DFT results

Ge4WZr (space group P6422), (11-24) face | r2SCAN | work function Φ 4.27 eV
AlLiNi2 (space group Fm-3m), (110) face | r2SCAN | work function Φ 4.19 eV
AlFeMn2Zr2 (space group Cmcm), (011) face | r2SCAN | work function Φ 3.48 eV
CaPtSn (space group P-62m) | r2SCAN | volume per atom 22.1 A^3/atom
Zr2PdC (space group Cmcm) | PBEsol | volume per atom 15.6 A^3/atom
CsGaS2-mC16 | an optimally tuned hybrid (PBE-based) | tuned short-range Hartree–Fock exchange fraction 31.7 % | spread of the WF selected for tuning 2.36 Å²
Hf6Ta3Sn4C6 (space group P-3m1) | PBEsol | elastic shear modulus 92 GPa | E 231 GPa
Ag7Bi8CsF32 (space group P4/mmm) | r²SCAN0 | calculated band-gap energy 4.86 eV